Calculated properties

According to r2SCAN+rVV10, Rb2MgTi5O12 in #44 has a modulus of rigidity (G) of 33 GPa and a Young's modulus of 87 GPa.